Simulation summary

La₄Tc₃O₁₀(OH)₄ (C2, No. 5) by r2SCAN+rVV10 => net moment per magnetic atom with spins free to turn 0.00 μB
IrWO₆ (R3̄, No. 148) by r2SCAN+U => net moment per magnetic atom with spins free to turn 0.00 μB